Σ5 (310)[001] symmetric tilt coincidence-site-lattice boundary in CsCl-type NiAl with Mo occupying the Al site, substituting on the most compressed Al site, one solute atom per 0.78 nm² by r2SCAN (remark: not checked against measurements) → impurity segregation energy with respect to a substitutional lattice site in bulk NiAl (negative if bound) -0.21 eV